{"compound": "Sc2CuAgSe4", "space_group": "Cm", "system": "at 3 GPa", "method": "HISS", "computed band gap E_g [eV]": 2.06}
{"compound": "HfIn2Al", "space_group": "I-4m2", "method": "PBEsol", "cell volume per atom [Å^3/atom]": 20.0}
{"compound": "ZrSn2Se6", "space_group": "P-3m1", "method": "HSE06+D3(BJ)", "electron effective mass [m_e]": 0.44}
{"compound": "BeCuAgGeS4", "space_group": "I-4", "method": "r²SCAN", "cell volume per atom [Å^3/atom]": 18.5}
{"compound": "CdZn4Se5", "space_group": "R3m", "system": "-2.25% biaxial strain in the (0001) plane, other dimensions held", "method": "HSE06", "lowest zone-center optical phonon frequency (negative if imaginary) [cm^-1]": 30.11}
{"compound": "TaNb2CN2", "space_group": "Cm", "method": "r2SCAN-L", "remark": "doubtful: it includes the strain energy of another functional's geometry", "enthalpy of formation [eV atom⁻¹]": -0.98}
{"compound": "CdMg3S2Te2", "space_group": "Pm", "system": "+1.5% equibiaxial strain in (001), other strain components zero", "method": "PBEsol", "remark": "doubtful", "average electronic part of the relative permittivity": 5.604, "polarization-averaged long-wavelength refractive index": 2.367}
{"compound": "LuWO4", "space_group": "P2/c", "system": "external pressure of 20 GPa", "method": "HSEsol", "remark": "doubtful: the run may have ended in a false, metastable or unconverged electronic or spin state", "density of electronic states g(E) within roughly 0.4 eV on either side of the Fermi level [states/eV per atom]": 0.220}
{"compound": "LuCo2BGe", "space_group": "I4mm", "method": "MS2", "remark": "doubtful: it includes the strain energy of another functional's geometry", "enthalpy of formation [eV atom⁻¹]": -0.54}
{"compound": "Cu2TeF6", "space_group": "R-3", "method": "rVV10", "remark": "doubtful: the gap is so narrow that the bands may be inverted", "electron effective mass [m_e]": 0.71}
{"compound": "Ca2PtGaO6", "space_group": "R-3", "system": "at 8 GPa", "method": "r²SCAN", "remark": "without LO-TO splitting", "ω_max(Γ) [cm^-1]": 791}
{"compound": "Rb2SnCl4Br2", "space_group": "I4/mmm", "method": "AM05", "remark": "doubtful", "hole effective mass m_h* harmonically averaged over directions [m_e]": 1.314}